DFT results

compound & space group & method & result \\
\hline
In₄Ga₈O₂₃As₂ & P321, #150 & r²SCAN+rVV10 & density 6.15 g/cm³; energy above competing phases 109 meV/atom; cohesive energy 4.73 eV/atom \\
RbGdSiC₄N₈ & I4̄, #82 & HSE & theoretical band gap 5.61 eV \\